Computed values

a 4-atom Au cluster on clean beta-phase Si3N4(0001) (lowest in energy among the heaped or upright isomers) was studied in r²SCAN+rVV10 (remark: the surface is metastable, as it has a lower form), where its smallest Au-Au separation within the cluster equals 2.53 angstrom, its d_min to surface N equals 2.07 angstrom, its total Bader charge of the cluster equals -0.73 e, its net Hirshfeld spin moment of the cluster equals 1.0 μB and its adhesion energy relative to the free cluster frozen in its supported geometry (positive = bound) equals 7.91 eV. polar orthorhombic (space group No. 29) Hf0.5Zr0.5O2 co-substituted with Al (12.5% of cation sites) and Ti (6.25% of cation sites) plus compensating O-site vacancies (3.12% of O sites) (σ = 0, Hf13Zr13Al4Ti2O62 SQS (one configuration), monodomain, direction 1 = longest axis, direction 3 = +P defined from the fluorite structure) was studied in DFT-PBEsol (remark: not checked against measurements; a more distorted form of the stress-free polar phase is lower), where its d33,f (clamped film, along c) equals -7.08 pm/V. A Pd interstitial in diamond (carbon) was studied in hybrid DFT (HSE06) (remark: a lower state may be missing; not converged with the cell's size; this method missed its lab check on levels), where its ZPL for capture of a valence-band hole (initial charge state -1) equals 3.20 eV, its lattice relaxation energy for hole capture by the -1 charge state equals 0.20 eV, its ⟨ħω⟩ (h⁺ capture, initial q = -1) equals 96 meV, its lower bound on the electron–phonon coupling strength (Huang–Rhys S) for hole capture at defect charge -1 equals 2.1, its classical hole capture barrier (q = -1) equals 11.38 eV and its PL band maximum ħω_max for radiative capture of a VBM hole in charge state -1 equals 3.00 eV. Within B2GP-PLYP-D3(BJ)//ωB97X-D3(BJ), the gas-phase dissociative ionization e⁻ + Ge(O)Me2 → Ge(O)Me⁺ + CH3 + 2 e⁻ (remark: not checked against measurements) is found to have a thermodynamic threshold energy at 0 K of 10.75 eV. A complex of a F-on-O substitution and a vacant Al site in alpha-aluminum oxide (defect charge of -2) was studied in DFT (r2SCAN), where its mean Bader charge per atom for 2 O atoms lying 3.1 Å from the defect center equals -1.64 e, its Bader partial charge q on one aluminum atom lying 3.7 Å from the defect center equals 2.51 e, its Bader partial charge q on one aluminum atom lying 4.2 Å from the defect center equals 2.51 e, its mean Bader charge per atom for 2 O atoms lying 4.4 Å from the defect center equals -1.64 e, its Bader partial charge q on one oxygen atom lying 4.6 Å from the defect center equals -1.64 e and its Bader partial charge q on one aluminum atom lying 5.2 Å from the defect center equals 2.52 e. Within DFT (r2SCAN), P impurity in the Σ7 (0001) twist GB of hcp Ru (areal solute density 1/1.33 nm⁻²) (remark: not checked against measurements) is found to have a free-surface segregation energy, ΔE_seg^FS, relative to substitutional solute in bulk Ru, for the lowest-energy site on either fracture surface (negative = segregation favored) of -2.65 eV. An ordered monolayer of the carboxylic acid C7H6O2 (R-COOH → RCOO* + ½ H2, R = phenyl) on bare Cu(100) was studied in BEEF-vdW on rev-vdW-DF2 geometries (remark: this kind of calculation missed its lab check), where its coverage Γ of lowest E per molecule (tested at 3.94, 4.51 and 5.26) equals 4.51 molecules/nm². Within PBEsol ΔSCF on r²SCAN+rVV10 geometries, a surface Ga atom (bonded to 4 O, and to N of the adsorbate; 1.1 Å below the adsorbate-free surface's top heavy atom) beside the adsorbed product of the step O-In(NMe2)2* + H2O → O-In(NMe2)(OH)* + HNMe2 (earlier: In(NMe2)3 monomer binds at O-H and loses NMe2 as HNMe2) on non-crystalline InGaZnO4 carrying 6.9 OH per nm² of surface (coverage 0.86 × 10¹⁴ cm⁻²) (remark: its lab check passed, but had no case like this; one small patch, and a learned potential made the glass; the surface is metastable, as it has a lower form; its calibration, in a metal, may not carry over; the product may have lower forms) is found to have a BE(Ga 2p3/2) relative to E_vac of the surface prior to adsorption (single-line experimental calibration) of 1121.67 eV. the gas-phase reaction BPh3 → BPh2 + Ph was studied in r²SCAN-D4//PBE0-D3(BJ) (remark: not checked against measurements), where its bond dissociation energy at 298 K (as an enthalpy) equals 450.0 kJ mol⁻¹. Within transition-state theory on r²SCAN+rVV10, the reaction OctSH → C8H17S* + H* (OctSH = 1-octanethiol) on bare W(110) surface (A = 1.48 nm², P = 10 Pa) (remark: this method missed its lab check on sticking probabilities; crowded by its periodic images; with estimated vibrations) is found to have a log10 of the frequency factor for reaction of the adsorbed molecule in s⁻¹ at 250 °C of 12.8 and a log10 of the surface reaction rate constant relative to the adsorbed state, k in s⁻¹, T = 250 °C of 9.4. A B atom (bonded to 3 Cl, and to O of the surface) of intact adsorbed BCl3 on non-crystalline HfO2 carrying 6.7 OH per nm² of surface (coverage 0.84 × 10¹⁴ cm⁻²) was studied in r²SCAN ΔSCF on r²SCAN+rVV10 geometries (remark: not checked against measurements; one small patch, and a learned potential made the glass; a bond of the surface opens), where its ΔEB(B 1s) relative to B bound to 3 Cl in BCl3(g) equals -2.57 eV, its initial-state B 1s chemical shift referenced to B bonded to 3 Cl atoms in the free BCl3 molecule equals -1.26 eV and its electronic relaxation part of the boron 1s XPS shift, referenced to B attached to 3 Cl in BCl3 vapour equals -1.31 eV. the scission of the Si-N bond of Si(NH2)F2-NH2 (a Si3N4 model cluster) by OH⁻ in aqueous solution (microsolvated by 3 extra waters, 1 mol/L etchant, associative route) was studied in DLPNO-CCSD(T)/CBS//B3LYP-D4 plus ωB97M-V/SMD solvation (remark: this method missed its lab check; the change with temperature is unreliable; ωB97M-V's Si-N barriers are far below those from measured etch rates), where its log10(k_Eyring/s⁻¹) per bond at 80 °C with 1 mol/L etchant equals 4.7. Within scalar-relativistic PBE0, an isolated neutral N–Lu atom pair (lowest electronic state found, unrestricted calculation) (remark: unlike r2SCAN's) is found to have a Nα − Nβ at R = 1.3 Å of 0.00, a Nα − Nβ at R = 1.4 Å of 0.00, a Nα − Nβ at R = 1.5 Å of 2 and a Nα − Nβ at R = 1.6 Å of 2. an isolated neutral Ca–Ir atom pair (lowest state found, impact parameter b = 0, vs. Ecm) was studied in scalar-relativistic ωB97M-V (remark: not checked against measurements; lacks spin-orbit coupling, which matters here), where its internuclear separation at closest approach for E = 1 eV equals 1.756 angstrom, its internuclear separation at closest approach for E = 3 eV equals 1.659 angstrom, its internuclear separation at closest approach for E = 10 eV equals 1.498 angstrom, its internuclear separation at closest approach for E = 30 eV equals 1.309 angstrom and its internuclear separation at closest approach for E = 100 eV equals 1.068 angstrom. the gas-phase dissociative ionization e⁻ + GaFI → GaI + F⁺ + 2 e⁻ was studied in r²SCAN-D4//ωB97X-D3(BJ) (remark: not checked against measurements), where its thermodynamic threshold energy at 0 K equals 20.99 eV. SiHMe3 adsorbed on α-cristobalite SiO2(101) with 2.4 OSiMe3 and 2.4 OH per nm² (molecular adsorption, coverage 0.61 nm⁻²) was studied in RPBE-D3//r²SCAN+rVV10 (remark: not checked against measurements; distant slab atoms move, so it may depend on the cell's size; one of several forms of this termination), where its energy of adsorption, negative when adsorption is favorable equals -0.41 eV.